Relaxed structures from a DFT study of these cases:
- bulk polar (Pca21) Hf0.5Zr0.5O2; ordered alloy, stress-free
- bulk fcc Ir; stress-free
- a shorted capacitor of polar (Pca21) Hf0.5Zr0.5O2 (111) between Ir(111) electrodes; 6 cation planes thick, ordered alloy, fcc Ir strained to fit the film, abrupt single-domain model

They can include metastable forms, forms that only their symmetry keeps from distorting, and reference structures, such as a clean host or a free molecule. Many lattices were held, and may come from another functional. Learned potentials proposed many of the starting structures, and made any amorphous part.

A periodic stack of film and electrode (12 Hf, 35 Ir, 44 O and 12 Zr atoms), relaxed in r2SCAN+rVV10 with its third lattice vector free:
103
Lattice="-3.4862 6.227 0 -7.2698 0 0 -1.3064 0.8767 28.8505" pbc="T T T"
Hf -8.978 3.233 0.156
O -3.454 2.008 0.51
O -9.075 5.327 0.896
O -7.001 3.064 0.977
O -0.666 0.406 1.633
O -4.62 3.739 1.915
O -6.846 6.21 2.045
O -1.892 3.211 2.285
Hf -3.563 2.021 2.698
O -5.492 1.159 2.772
Zr -7.288 2.098 2.809
Zr -8.681 5.26 2.934
Hf -5.176 5.351 3.016
O -6.949 4.112 3.498
O -1.761 1.204 3.771
O -3.241 5.115 3.853
O -4.102 2.522 4.619
O -8.107 5.827 4.955
O -6.846 2.12 5.052
O -5.366 5.332 5.175
O -8.976 3.29 5.686
Hf -7.022 4.142 5.679
Zr -3.509 4.22 5.772
Zr -1.415 1.163 5.853
Hf -5.171 1.254 5.967
O -10.458 6.232 6.431
O -5.224 3.348 6.74
O -3.222 1 6.811
O -7.574 4.624 7.595
O -8.117 1.721 7.894
O -3.05 4.243 8.007
O -5.365 1.228 8.112
Hf -10.514 6.273 8.628
O -5.187 5.403 8.657
Zr -6.988 6.342 8.715
Zr -4.899 3.288 8.829
Hf -8.648 3.368 8.924
O -3.188 2.124 9.395
O -8.711 5.481 9.683
O -6.705 3.106 9.772
O -7.571 0.521 10.545
O -4.314 3.835 10.879
O -6.536 6.358 10.946
O -8.857 3.349 11.074
Hf -3.221 2.141 11.579
O -5.171 1.33 11.666
Zr -7.019 2.223 11.697
Zr -8.38 5.423 11.749
Hf -4.88 5.473 11.896
O -6.71 4.249 12.339
O -1.462 1.342 12.666
O -10.17 5.315 12.739
O -3.661 2.623 13.56
O -7.848 5.963 13.826
O -6.602 2.279 13.899
O -5.051 5.333 14.013
Zr -3.149 4.34 14.642
Hf -6.836 4.358 14.616
Zr -8.258 1.123 14.807
Hf -4.887 1.478 14.768
Ir -8.733 3.874 16.621
Ir -4.122 3.043 16.907
Ir -10.779 5.712 16.908
Ir -2.158 1.261 17.038
Ir -6.713 2.142 16.992
Ir -6.135 4.822 17.077
Ir -8.158 6.54 17.095
Ir -7.789 0.978 19.232
Ir -5.169 1.841 19.239
Ir -2.547 2.759 19.224
Ir -7.202 3.626 19.232
Ir -4.556 4.531 19.229
Ir -9.257 5.389 19.24
Ir -6.609 6.292 19.274
Ir -6.228 0.672 21.438
Ir -8.281 2.459 21.433
Ir -5.637 3.359 21.437
Ir -5.064 6.017 21.45
Ir -3.616 1.573 21.456
Ir -3.029 4.237 21.468
Ir -7.679 5.122 21.471
Ir -6.703 2.178 23.582
Ir -2.083 1.278 23.67
Ir -4.095 3.075 23.703
Ir -8.762 3.937 23.671
Ir -6.122 4.848 23.684
Ir -10.791 5.723 23.668
Ir -8.167 6.623 23.672
Ir -7.761 1.024 25.772
Ir -5.185 1.879 25.836
Ir -7.167 3.644 25.805
Ir -9.235 5.435 25.8
Ir -2.526 2.742 25.875
Ir -4.596 4.564 25.91
Ir -6.643 6.317 25.905
O -9.207 5.351 27.782
O -2.407 2.519 27.937
O -4.644 5.014 28.03
O -6.816 6.219 28.315
O -6.977 2.068 28.411
Hf -4.861 7.062 28.585
Zr -5.228 0.882 28.724
Zr -6.513 4.046 28.737

A periodic stack of film and electrode (12 Hf, 35 Ir, 44 O and 12 Zr atoms), relaxed in r2SCAN+rVV10 with its third lattice vector free:
103
Lattice="-3.4862 6.227 0 -7.2698 0 0 2.8441 2.6506 28.6765" pbc="T T T"
Hf -8.878 3.224 0.054
O -3.321 1.998 0.562
O -8.921 5.325 0.74
O -6.967 2.87 0.8
O -0.585 0.44 1.69
O -4.493 3.769 1.95
O -6.761 6.242 2.13
O -1.773 3.262 2.267
O -5.404 1.203 2.637
Hf -3.44 2.055 2.774
Zr -7.234 2.104 2.867
Zr -8.584 5.298 2.975
Hf -5.094 5.367 3.078
O -6.849 4.111 3.46
O -1.68 1.231 3.804
O -3.142 5.161 3.862
O -4.046 2.546 4.626
O -8 5.861 4.908
O -6.752 2.117 5.028
O -5.28 5.338 5.197
O -1.621 3.311 5.639
Hf -6.944 4.144 5.71
Zr -3.433 4.227 5.826
Zr -1.331 1.177 5.923
Hf -5.094 1.259 6.024
O -3.077 6.237 6.43
O -5.17 3.334 6.738
O -3.151 1.032 6.806
O -7.521 4.656 7.574
O -0.719 1.767 7.862
O -2.967 4.235 7.974
O -5.278 1.226 8.146
O -5.107 5.438 8.548
Hf -3.166 6.267 8.666
Zr -6.923 6.337 8.778
Zr -4.821 3.307 8.862
Hf -1.307 3.38 8.963
O -3.077 2.124 9.374
O -8.662 5.452 9.696
O -6.63 3.161 9.768
O -3.767 6.794 10.521
O -4.171 3.933 10.756
O -6.451 6.321 10.916
O -1.481 3.351 11.096
O -5.107 1.315 11.516
Hf -3.162 2.158 11.573
Zr 0.33 2.213 11.717
Zr -8.286 5.398 11.815
Hf -4.775 5.482 11.95
O -6.51 4.229 12.36
O -1.439 1.347 12.654
O -2.823 5.379 12.734
O -3.864 2.848 13.31
O -7.544 6.068 13.7
O 0.742 2.202 13.846
O -4.935 5.509 14.116
O -1.278 3.569 14.321
Hf -6.669 4.304 14.561
Hf -4.804 1.399 14.713
Zr -3.143 4.285 14.704
Zr -4.462 7.528 14.773
O -2.599 6.369 15.284
O -2.893 1.751 15.382
O -4.983 3.395 15.445
Ir -2.019 6.79 17.331
Ir -0.528 2.409 17.425
Ir -7.222 5.03 17.377
Ir -6.585 7.731 17.425
Ir -5.173 3.297 17.469
Ir -2.542 4.177 17.498
Ir -4.601 5.943 17.489
Ir 1.026 2.077 19.593
Ir -3.632 2.978 19.613
Ir -5.687 4.751 19.633
Ir -7.71 6.546 19.571
Ir -5.073 7.439 19.635
Ir -1.005 3.882 19.669
Ir -3.049 5.655 19.668
Ir -4.129 4.469 21.835
Ir -1.493 5.388 21.848
Ir -6.162 6.262 21.833
Ir -8.186 8.035 21.822
Ir -2.078 2.693 21.851
Ir 0.54 3.589 21.851
Ir -3.535 7.152 21.859
Ir -2.561 4.212 24.003
Ir -4.646 5.966 24.033
Ir -1.969 6.867 24.048
Ir -0.536 2.415 24.065
Ir -5.188 3.279 24.061
Ir 0.067 5.096 24.087
Ir -6.634 7.757 24.07
Ir -3.076 5.687 26.176
Ir -3.591 3.065 26.263
Ir -1.06 3.954 26.259
Ir -5.657 4.765 26.349
Ir -5.11 7.42 26.326
Ir -2.471 8.336 26.268
Ir -0.413 6.585 26.502
O -2.543 7.866 28.552
Hf -0.619 8.593 28.574
Zr -4.3 8.856 28.576
Zr -2.231 5.74 28.655
